formula & symmetry & system & theory & remark & transition level above valence band (+2/+1) [eV] & transition level below conduction band (+2/+1) [eV] & transition level above valence band (+1/0) [eV] & transition level below conduction band (+1/0) [eV] & transition level above valence band (0/-1) [eV] & transition level below conduction band (0/-1) [eV] \\
\hline
Ba2Y(CO3)2F3 & Pbcn & O vacancy, site 8d at 0.2 0.12 0.86 & DD-RSH-CAM & further charges may be stable & 4.35 & 5.78 & 4.93 & 5.20 & 8.46 & 1.67 \\